Calculated properties

formula  space group  functional  calculated bandgap [eV]
CsPbI3  I4/mcm  HSE06@PBE  1.82